Within MACE-MPA-0 (machine-learned potential), CeCuHf2N4 (space group Cmcm) (+1.6% biaxial strain in the (001) plane) is found to have a cell volume per atom of 12.5 A^3/atom.